{"formula": "rhombohedral ZnInAsTe", "sg": "R3m", "xc": "PET-OMAD-S (machine-learned potential)", "Hill-averaged shear modulus G_H [GPa]": 23.42, "polycrystalline Young's modulus (Hill) [GPa]": 60.74, "elastic constant C11 [GPa]": 87.95, "elastic constant C12 [GPa]": 33.92, "elastic constant C13 [GPa]": 27.65, "elastic constant C33 [GPa]": 94.32}